{"compound": "cubic Fe", "space_group": "No. 225", "lab value": "Fe (bcc): Young's modulus 205 GPa (polycrystal, randomly oriented grains); Fe (α bcc, Im-3m): shear modulus 82 GPa", "method": "RPBE", "remark": "doubtful", "average DOS within approximately ±0.2 eV of the Fermi level [states/eV per atom]": 1.767, "avg. Fermi velocity vF [10⁵ m/s]": 3.492, "Voigt–Reuss–Hill shear modulus [GPa]": 168.9, "Hill-averaged Young's modulus [GPa]": 418.8, "single-crystal elastic constant C11 [GPa]": 402.1, "single-crystal elastic constant C12 [GPa]": 200.5}
{"compound": "monoclinic CoGeNiSi", "space_group": "No. 11", "system": "+1% equibiaxial strain in (010)", "method": "DFT (PBEsol)", "average DOS within approximately ±0.2 eV of the Fermi level [states/eV per atom]": 0.373, "total energy per atom referenced to zero strain [meV per atom]": 1.128, "⟨σ∥⟩ (tension positive) [GPa]": 1.360}